Calculated properties

1. praseodymium vanadate [I4_1/amd, no. 141]: r2SCAN (remark: 4f moments left out) net moment 0.00 μB/atom
2. Na3As7 [R3m, no. 160]: r2SCAN+rVV10 net moment 0.00 μB/atom
3. ZnBeZr [P6_3mc, no. 186]: r2SCAN energy of formation -0.26 eV/atom
4. zirconium monogermanide [Cmcm, no. 63]: r2SCAN volume 18.8 Å³/atom
5. wurtz-stannite AgCd2GaSe4 [Pmn21]: r2SCAN+rVV10, averaged at 300 K mean hole mass 0.80 mₑ
6. SrCaPb2Te4 [P4/mmm]: r2SCAN, Reuss's bound at 300 K Reuss bulk modulus at 300 K by r2SCAN 37 GPa
7. Ta3Al [Pm-3n]: r2SCAN volume 17.4 Å³/atom
8. ScNi [Pm-3m]: r2SCAN, from the Fermi surface mean plasma frequency 6.58 eV
9. CaSiH [R-3m, no. 166]: linear response in PBEsol electron-phonon coupling λ 0.30
10. AgTe3 [Im-3m, no. 229]: r2SCAN width of the clear window above the lowest plasmon 0.00 eV, width of the hyperbolic range of photon energy 0.00 eV, chroma C* 31, lightness L* 94, redness a* -9, yellowness b* 29
11. Hg3Ga2Te5Br2 [C2]: r2SCAN+rVV10 volume 33.7 Å³/atom
12. GaSnO(BO3) [Pmn21], gap: G0W0: the Bethe-Salpeter equation (on r2SCAN's bands) binding energy of the lowest singlet exciton by the Bethe-Salpeter equation 0.719 eV, height of the first bright exciton above the lowest singlet 0.000 meV, separation of the lowest singlet from the first that isn't dark 0.000 meV, total oscillator strength of the first bright exciton 4.33 per nm³, best-polarised oscillator strength of the first bright exciton 13.0 per nm³, height of the lowest singlet exciton above the lowest triplet 483.9 meV